Computed values

LDA gives Ag₂HgSiS₂Se₂ (Fmm2, No. 42) a bulk modulus B of 70 GPa. r2SCAN+SOC predicts that TaNbAu₈ (P4/m, No. 83) has an electronic DOS in a window of about ±0.2 eV centered on the Fermi energy of 0.718 states/eV per atom. vdW-DF-C09 predicts that Ba₂RhPdSn₄ (Amm2, No. 38) (under biaxial strain of -3% in the (100) plane) (remark: doubtful: the k-mesh, or the interpolation on it, may be too coarse) has an electronic DOS in a window of about ±0.2 eV centered on the Fermi energy of 0.453 states/eV per atom. HSE06 gives YAgSSe (P2₁, No. 4) (at 4 GPa) a calculated E_gap of 1.90 eV. HSE06 predicts that SrBa₂Te₃ (P3̄m1, No. 164) (in the unit cell of SrPb₂Te₃) has a calculated E_gap of 1.92 eV. PBEsol predicts that HfTiIr₂Co₂Ga₂ (P4̄m2, No. 115) (in the unit cell of HfMnIr₂Co₂Ga₂) has a ⟨d_NN⟩ of 2.577 Å and an average distance from the Ti site to its 8 nearest neighbors of 2.558 Å. PET-OMat-S (machine-learned potential) gives TiRh2Al (P4/mmm) a C11 of 196.3 GPa, a C12 of 196.6 GPa, a C13 of 158.3 GPa, a C33 of 263.7 GPa and a C44 of 76.28 GPa. rev-vdW-DF2 gives Cd4GeSiO8 (P2/m) (+2.4% biaxial strain in the (010) plane) a calculated min. direct gap of 0.308 eV.